Task: estimate the PBEsol + Landauer transport result for interstitial nitrogen impurity in an asymmetric Σ75 coincidence boundary of fcc copper, (3 -4 0)/(2 -11 10), 52.2° (number 30 of 90 candidate sites, most stable first, ranked by a machine-learned force field, solute areal density 1.04 nm⁻²) (remark: the same calculation in r2SCAN missed its lab check on pure metals' clean boundaries).
Answer: specific resistance added to the clean boundary's 0.12 fΩ m², specific resistance 0.315 fΩ m², mean electron reflection probability 26.9 % and Landauer conductance per area 0.8542 ×10¹⁵ S/m²